amorphous InGaZnO4 (cooled at 3 K/ps), Zn atom (bonded to 4 O; 3.34 Å from the defect) at interstitial H (charge -1; as H on metal; nearest metals Zn at 1.7 Å, Ga at 1.8 Å, Ga at 3.0 Å, Zn at 3.3 Å and Ga at 3.3 Å)
functional: LAK on r²SCAN geometries
remark: such values missed their lab check; a learned potential made the glass; usually not the lowest form at this charge; includes a lasting rearrangement of the glass
C_Q (e²qQ/h) of ⁶⁷Zn: 23.3 MHz

O-precovered Ru(0001) (0.25 ML, hcp sites, 2×2), C atom (bonded to 3 H and N; 1.5 Å above the adsorbate-free surface's top heavy atom) of intact adsorbed Sn(NMe2)4, coverage 0.99 per nm²
functional: RPBE ΔSCF on r²SCAN+rVV10 geometries
remark: its lab check passed, but had no case like this; at best metastable, as a reacted form is lower; a bond of the surface opens
C 1s core-electron binding energy (CEBE) from EF on a scale anchored to one measured line: 284.66 eV